Calculated properties

Formula  Space group  Functional  Remark  Result
orthorhombic Sc₃Ag₂Al intermetallic  No. 65  r2SCAN  metallic, and in good metals electrons carry most of the heat  B/G ratio 2.34; longitudinal sound velocity 5.08 km/s; speed of sound (transverse waves) 2.65 km/s; v_m 2.97 km/s; Debye temp. 326 K; minimum phonon thermal conductivity 0.79 W/mK
tetragonal Ca₃Pt₂Ag intermetallic  No. 123  r2SCAN  -  DOS at the Fermi level (SOC included) 0.30 per eV per atom